Calculated properties

Q: What does r2SCAN give for NaCuScCl$_{6}$ (space group C2)?
A: The net magnetization is 0.00 μ_B/atom.

Task: estimate the r²SCAN+U result for CaCrGe$_{2}$O$_{6}$ (space group P2$_{1}$/c).
Answer: net magnetization 0.00 μ_B/atom

Q: What does r2SCAN give for CoRu2Al3 (space group P4/mmm)?
A: The net magnetization is 0.00 μ_B/atom.

Q: What does r2SCAN give for Ba$_{6}$Sr$_{8}$Ca (space group R-3)?
A: The net magnetization is 0.00 μ_B/atom.

Q: What does r²SCAN+U give for KNi(SO$_{4}$)F (space group Pna2$_{1}$)?
A: The net magnetization is 0.00 μ_B/atom.

Q: What does r²SCAN+rVV10 give for RbK2Cu2Cl7 (space group I4/mmm, #139)?
A: The net magnetization is 0.00 μ_B/atom.

Task: estimate the r2SCAN result for V$_{2}$Ni$_{3}$Ge (space group P6$_{3}$/mmc).
Answer: net magnetization 0.67 μ_B/atom

Task: estimate the r²SCAN+U result for FeTiWO$_{6}$ (space group P4$_{2}$nm).
Answer: net magnetization 0.00 μ_B/atom

Task: estimate the r2SCAN result for NbCoAl$_{2}$ (space group P4/mmm).
Answer: net magnetization 0.00 μ_B/atom

Task: estimate the r2SCAN result for RbRuF6 (space group R-3m).
Answer: net magnetization 0.00 μ_B/atom

Task: estimate the r²SCAN+U result for InGaCrF$_{6}$ (space group C2).
Answer: net magnetization 0.44 μ_B/atom

Q: What does r2SCAN give for V$_{5}$GeSi$_{2}$ (space group I4/mcm)?
A: The net magnetization is 0.00 μ_B/atom.

Task: estimate the r²SCAN+U result for FeRuO4 (space group I41md).
Answer: net magnetization 0.00 μ_B/atom

Q: What does r²SCAN+rVV10 give for Tl2CeNpSe4 (space group P2/m)?
A: The net magnetization is 0.12 μ_B/atom.

Q: What does r2SCAN give for Y$_{2}$CoGa (space group P4/mmm)?
A: The net magnetization is 0.00 μ_B/atom.

Task: estimate the r²SCAN+U result for InVCl$_{2}$F (space group P4/mmm).
Answer: net magnetization 0.00 μ_B/atom

Task: estimate the r2SCAN result for Ti$_{2}$Cr$_{3}$Si (space group P6$_{3}$/mmc).
Answer: net magnetization 0.00 μ_B/atom

Task: estimate the r²SCAN+rVV10 result for La$_{3}$CSb (space group Cmcm).
Answer: net magnetization 0.00 μ_B/atom

Task: estimate the r2SCAN result for Co$_{6}$NiRh (space group Amm2).
Answer: net magnetization 1.65 μ_B/atom

Q: What does r²SCAN+rVV10 give for Rb$_{3}$PaNp$_{3}$S$_{8}$ (space group R-3m)?
A: The net magnetization is 0.87 μ_B/atom.

Task: estimate the r2SCAN result for Na$_{6}$InF$_{12}$ (space group R-3).
Answer: net magnetization 0.16 μ_B/atom

Task: estimate the r2SCAN result for V2WFe (space group Pmma).
Answer: net magnetization 0.16 μ_B/atom

Task: estimate the r2SCAN result for Zr6GaBi (space group Pm-3).
Answer: net magnetization 0.23 μ_B/atom

Q: What does r²SCAN+U+rVV10 give for RbBa$_{2}$CrBr$_{8}$ (space group P2/m)?
A: The net magnetization is 0.00 μ_B/atom.

Task: estimate the r2SCAN result for Lu$_{6}$Co$_{2}$Ga (space group Immm).
Answer: net magnetization 0.00 μ_B/atom

Q: What does r²SCAN+rVV10 give for RuBrCl$_{2}$ (space group Ama2)?
A: The net magnetization is 0.09 μ_B/atom.

Task: estimate the r2SCAN result for Ni$_{6}$As (space group P4/mmm).
Answer: net magnetization 0.00 μ_B/atom

Task: estimate the r²SCAN+rVV10 result for Ca$_{6}$RuSb$_{2}$ (space group P-62m).
Answer: net magnetization 0.00 μ_B/atom

Q: What does r²SCAN+U give for RbK2PuO5 (space group Immm)?
A: The net magnetization is 0.00 μ_B/atom.

Task: estimate the r²SCAN+rVV10 result for Na$_{2}$AcPaSe$_{4}$ (space group P2/m).
Answer: net magnetization 0.00 μ_B/atom

Task: estimate the r2SCAN result for Y4AgAl (space group P4/mmm).
Answer: net magnetization 0.00 μ_B/atom

Q: What does r2SCAN give for Yb$_{5}$Pb$_{3}$ (space group P6$_{3}$/mcm)?
A: The net magnetization is 0.16 μ_B/atom.